Simulation summary

Cd₃ZnCl₈ [C2/m]
functional: PBE+D3(BJ)
average spacing between adjacent layers: 5.866 Å

In₄Te₂SeS [Pm]
functional: PBE+D3(BJ)
average spacing between adjacent layers: 8.609 Å

WTiS₂Se₂ [Cm]
functional: PBE+D3(BJ)
average spacing between adjacent layers: 6.009 Å

ZrTaS₄ [P2/m]
functional: PBE+D3(BJ)
average spacing between adjacent layers: 5.744 Å

SnSSe [P21/m]
functional: r2SCAN+D3(BJ)
average spacing between adjacent layers: 6.117 Å

In₅GaSe₆ [Cm]
functional: r2SCAN+D3(BJ)
average spacing between adjacent layers: 8.388 Å

NbWSe₄ [Cm]
functional: PBE+D3(BJ)
average spacing between adjacent layers: 6.217 Å

W₂MoS₃Se₃ [Cm]
functional: r2SCAN+D3(BJ)
average spacing between adjacent layers: 6.393 Å